Simulation summary

[HSE06 on r²SCAN+rVV10 geometries] wurtzite ZnO with Mg on 16.7% of the cation sites, (0001) film at +1% biaxial strain, one quasi-random Zn40Mg8O48 cell, lowest unconstrained path found for polarization reversal in 48 formula units: computed VBM–CBM gap (at the transition state) = 3.0 eV
[DFT (LDA)] anatase TiO2 with 1 Be for Ti and 1 W for Ti in 8 formula units, lowest arrangement found, stress-free, space group P1 (remark: not checked against measurements): computed VBM–CBM gap = 2.1 eV
[HSE06 on r²SCAN+rVV10 geometries] Pca2₁ HfO₂ with 3.12% Ba on cation sites, compensated by vacancies on 1.56% of O sites, (001) film at +3% biaxial strain, one quasi-random Hf31BaO63 cell (remark: not checked against measurements): computed VBM–CBM gap (counting any defect levels) = 5.3 eV
[DD-PBE0 on r²SCAN+rVV10 geometries] anatase polymorph of TiO₂ with substitution of 1 Ti by Sc and 1 O by F in every 16 formula units, lowest arrangement found, stress-free, space group Pmm2 (remark: not checked against measurements): computed VBM–CBM gap = 3.6 eV